First-principles data

Re₂MnO₈ (P3̄m1, trigonal), biaxially strained by +0.5% in the (0001) plane by r2SCAN+rVV10 (remark: not the ground state) → strain normal to the (0001) plane -1.614 %
InRu₄Nb₃ (R3̄m, rhombohedral), biaxially strained by -1.5% in the (0001) plane by r²SCAN → strain normal to the (0001) plane 1.527 %